First-principles data

beta-PtO2 (Pnnm), temperature: 600, doping: 21
functional: r2SCAN
electron transport effective mass at 600 K and a carrier density of 10²¹ cm⁻³: 1.77 m_e
Fermi surface complexity factor at an electron concentration of 10²¹ cm⁻³ and 600 K: 7.2
power factor S²σ at optimal electron doping at 600 K for a relaxation time of 10 fs: 89.7 μW/(cm K²)
peak thermoelectric power factor (PF) for electrons along the most favorable axis at 600 K with a constant relaxation time of 10 fs: 98.8 μW/(cm K²)
inertial (conductivity) effective mass at 10²¹ holes/cm³ and 600 K: 1.72 m_e
p-type Fermi surface complexity factor N_v*K* (10²¹ cm⁻³, 600 K): 6.5